DFT results

Calculations on La2NTe in P4/nmm with r²SCAN+rVV10 (remark: metallic, and in good metals electrons carry most of the heat) yield a bulk/shear modulus ratio of 2.20, a longitudinal sound velocity v_L of 3.94 km s⁻¹, a sound velocity v_T (shear mode) of 2.10 km s⁻¹, a v_m of 2.34 km s⁻¹, a θ_D of 234 K and a κ_L,min of 0.51 W/mK. With r2SCAN, we obtain for Sc8InS4 in I4/m an ε′(633 nm) of 0.39 and an optical dielectric constant (imaginary part, 633 nm) of 12. Calculations on the 99Ru Mössbauer spectrum of Ta3WRu2 in P4/mmm with r2SCAN yield a Ru isomer shift relative to Ru metal of -0.05 mm/s, a quadrupole coupling eQV_zz at the Ru site of -0.39 mm/s, a principal EFG component V_zz at the Ru site of -5.07 ×10²¹ V/m² and a quadrupole asymmetry parameter for ruthenium of 0.00. With r²SCAN+rVV10 shifted to the HSE06 gap, we obtain for Rb2Cd2InCl7 in I4/mmm a photon energy at which the direct absorption coefficient reaches 1 μm⁻¹ of 4.51 eV, a calculated onset–gap separation (E_onset − E_gap) of 0.95 eV, a photon energy at which the direct absorption coefficient reaches 10 μm⁻¹ of 5.32 eV, a direct absorption coefficient at 589 nm of 0.00 per μm and an ideal solar cell efficiency for a 0.5 μm thick absorber with direct absorption only of 0.0 %. With r2SCAN, we obtain for Pt3CuBe2 in P4/mmm an absorptive part ε_2 of the interband dielectric function averaged from 800 to 2500 nm of 26. Calculations on ordered NaI0.8Br0.2 in I4/mmm with r²SCAN shifted to the HSE06 gap with spin–orbit coupling yield an ordinary-ray index of refraction at a wavelength of 589 nm of 1.87 and a refractive index at 589 nm for light polarized along c of 1.86. Calculations on MnIn(BO3)2 in P-1 with r²SCAN+U yield an elastic tensor component C45 of -1.4 GPa, an elastic tensor component C46 of 3.2 GPa and an elastic tensor component C56 of -23.6 GPa. Calculations on Yb2ZnS4 in Pnma with r2SCAN yield a principal EFG component V_zz at the Zn site of -1.46 ×10²¹ V/m², a quadrupole asymmetry parameter for zinc of 0.92, a Zn quadrupolar coupling constant C_Q (absolute value) of 4.32 MHz and a highest Zn NQR frequency of 1.16 MHz. With r2SCAN, we obtain for Ca2MgGa7 in P-4m2 a DOS at the Fermi level of 0.21 per eV per atom. Calculations on K2PbCoO4 in I-4 with r²SCAN+U yield a NN Co–O separation of 1.95 angstrom, a NN Pb–O separation of 2.09 angstrom and a NN K–O separation of 2.67 angstrom. Calculations on K2CeYO4 in P2/m with r²SCAN+U yield a largest sphere-integrated spin magnetisation of 0.92 μB. With r2SCAN, we obtain for La2YIn3 in P4/mmm an In 5s orbital occupancy per atom of 1.2, an indium 5s band centre (filled states only, Fermi level at zero) of -5.55 eV, an In 5p orbital occupancy per atom of 2.0 and an indium 5p band centre (filled states only, Fermi level at zero) of -1.74 eV.